diamond cubic elemental silicon, Li–Au complex (Li(i)–Au(Si)), charge 0, spin 1, about C3v symmetry, nucleus: Si with 4 Si at 2.35 to 2.36 Å, 3.84 Å from the atom with the most spin, mean of 6 alike by r²SCAN on HSE06 geometries (remark: the ground state is unsure; the isotropic part lacks core polarization) -> isotropic ²⁹Si hyperfine coupling a -6.66 MHz, axial ²⁹Si hyperfine coupling b (A∥ = a + 2b) -1.66 MHz
4H-carborundum, interstitial Ir atom, 4H polytype, charge +2, spin 1/2, about Cs symmetry, nucleus: Si with 4 C at 1.85 to 1.94 Å, 2.68 Å from the atom with the most spin by HSE06 (remark: this charge is never the stable one; sensitive to the k-mesh; the isotropic part lacks core polarization) -> isotropic ²⁹Si hyperfine coupling a -25.2 MHz, axial ²⁹Si hyperfine coupling b (A∥ = a + 2b) -1.42 MHz